First-principles data

We ran RPBE on r2SCAN geometries on a struck O lattice atom in aluminium oxide (corundum, CN = 4 (Al), 190 atoms, 0 K, one run with E_PKA = 42.8 eV, directed ≈3° off a bond toward that neighbor, 3° off a PKA-to-ligand vector, 120° off [0001], impact parameter b = 0.1 Å to Al 1.9 Å ahead) (remark: not checked against measurements) and found that its potential energy over the perfect crystal's (at the trajectory's highest frame) is 30.59 eV.
When a struck Ge lattice atom in ordered Si₀.₅Ge₀.₅ [F4̄3m, No. 216] (one simulation of a primary knock-on atom with 4 bonds to silicon, 0 K cell of 144 atoms, launched with 17.2 eV roughly 3° off [100] and 52° from head-on toward a bonded neighbor, launch line passing 1.8 Å from the silicon atom 4.2 Å ahead) is calculated with r2SCAN molecular dynamics, the potential energy over the perfect crystal's (at 6.34 fs) is 1.06 eV, the potential energy over the perfect crystal's (at 8.06 fs) is 1.61 eV, the potential energy over the perfect crystal's (at 11.6 fs) is 2.79 eV, the potential energy over the perfect crystal's (at 19.22 fs) is 4.53 eV, the potential energy over the perfect crystal's (at 27.61 fs) is 5.59 eV and the potential energy over the perfect crystal's (at 38.94 fs) is 6.97 eV.
We ran HSE06 on r2SCAN geometries on a struck O lattice atom in hafnium dioxide (monoclinic baddeleyite structure, axes a < b < c, β = 99°, bonded to 3 Hf, 192-atom cell at 0 K, kicked along [0.79 -1 0.68], 33° from pointing at a bonded neighbour, on a line that passes 1.0 Å from the O atom 2.6 Å ahead, one trajectory after a recoil of 29.7 eV) (remark: not checked against measurements) and found that its potential energy over the perfect crystal's (at the trajectory's highest frame) is 20.94 eV.
When a struck N lattice atom in aluminium nitride [P6₃mc, No. 186] (WZ, PKA coordinated by 4 Al, 192 atoms, 0 K, [0.11 0.08 -0.19 -1] recoil, 10° to a PKA→bonded neighbor vector, impact parameter b = 0.3 Å for Al 1.9 Å downrange, single run, E_PKA = 51.4 eV) is calculated with HSE06 on r2SCAN geometries (remark: not checked against measurements), the potential energy over the perfect crystal's (at the trajectory's highest frame) is 36.83 eV.
When a struck C lattice atom in carborundum [P6₃mc, No. 186] (polytype 4H, site: one of the inequivalent positions, coordination: 4 Si, cell: 192 atoms at 0 K, recoil direction: [0.59 -1 0.41 -0.04], angle to bonded-neighbor direction: 34°, impact parameter: 0.4 Å to C lying 3.0 Å ahead, recoil energy: 29.7 eV, one run) is calculated with r2SCAN (remark: not checked against measurements), the potential energy over the perfect crystal's (at the trajectory's highest frame) is 25.54 eV.
When a struck N lattice atom in trisilicon tetranitride (β-Si₃N₄-type cell of 182 atoms at 0 K, single simulation with 17.2 eV transferred to an atom on a triad axis and bound to 3 Si atoms, momentum transfer ∥ [-0.01 0.26 -0.26 -1], 64° from the direction toward a bonded atom, along a line at a perpendicular distance of 1.5 Å from the N atom 2.4 Å in front) is calculated with PBEsol on r2SCAN geometries (remark: not checked against measurements), the potential energy over the perfect crystal's (at the trajectory's highest frame) is 13.00 eV.
We ran PBEsol on r2SCAN geometries on a struck O lattice atom in magnesia [Fm3̄m, No. 225] (primary knock-on atom with 6 bonds to Mg, given 42.8 eV of kinetic energy along [0.2 -0.44 1], 26° from head-on with a bonded neighbor, aimed 0.8 Å wide of the Mg atom 4.6 Å ahead, one 184-atom simulation at 0 K) (remark: not checked against measurements) and found that its potential energy over the perfect crystal's (at the trajectory's highest frame) is 30.00 eV.
We ran r2SCAN molecular dynamics on a recoiling Si atom in Si [Fd-3m] (bonded to 4 Si, 144-atom cell at 0 K, kicked along [0.77 -1 0.16], 43° from pointing at a bonded neighbour, on a line that passes 0.7 Å from the Si atom 3.8 Å ahead, one trajectory after a recoil of 14.3 eV) and found that its potential energy over the perfect crystal's (at 38.06 fs) is 8.76 eV, its potential energy over the perfect crystal's (at 57.57 fs) is 10.40 eV and its potential energy over the perfect crystal's (at 84.37 fs) is 12.17 eV.